Simulation summary

| crystal | symmetry | functional | remark | mixing enthalpy with respect to I4̄m2 HfZrSi₂O₈ and I4̄m2 HfZrGe₂O₈ [meV/atom] |
|---|---|---|---|---|
| HfZrSiGeO₈ | I4̄m2 | RPBE | doubtful: it includes the strain energy of another functional's geometry | 8.077 |